Computed values

## trigonal Gd3O3N (space group P-31m, No. 162)
HSE06 results
theoretical band gap: 1.57 eV

## Li12Ca2La2Te3 (space group P4/nmm), wavelength: 800, thickness: 10
PBEsol results
reflectance contrast between polarisations at 800 nm: 3 points

## trigonal Mo2CF2 (space group P-3m1, No. 164)
r²SCAN+D4 results
formation energy per atom: -1.23 eV/atom

## tetragonal K5Ni2O4F (space group P4/nmm, No. 129)
r²SCAN+U results
formation energy per atom: -1.56 eV/atom

## orthorhombic TaVO5 (space group Pnma, No. 62)
r²SCAN+U results
high-frequency dielectric constant: 4.82

## SiAs2Se4 (space group Pccm)
r²SCAN, for the best-conducting or the mean polarisation results
lowest plasmon energy ħω_p (highest-conductivity or averaged polarization): 3.41 eV

## CaErSe2 (space group P4/mmm)
r2SCAN results
formation energy per atom: -2.11 eV/atom

## orthorhombic Cs5GeAs3 (space group Pnma, No. 62), temperature: 300
r2SCAN results
κL along c at 300 K (r2SCAN-BTE): 0.19 W/(m K)

## KNiF5 (space group P212121)
r2SCAN results
volume per atom: 13.5 Å^3/atom

## GaSi2AsTe6 (space group R3)
r²SCAN+rVV10 results
shear modulus G: 17 GPa
E: 42 GPa

## tetragonal CsGaP (space group P42/mcm, No. 132)
HSEsol results
formation energy per atom: -0.30 eV/atom

## HfZr3Tl2C2 (space group P3m1)
phonons alone in r²SCAN, at 300 K results
r2SCAN electron mean free path at 300 K: 15.8 nm